{"compound": "hexagonal Co3GaGe2", "space_group": "P6/mmm", "method": "r2SCAN", "magnetization M [μB/atom]": 0.00}
{"compound": "orthorhombic carborundum (SiC)", "space_group": "Pbam", "method": "r²SCAN+rVV10", "E_f [eV/atom]": -0.29, "measured": "SiC (phase not stated): formation enthalpy -66.2 kJ/mol, or -0.343 eV/atom (298 K)"}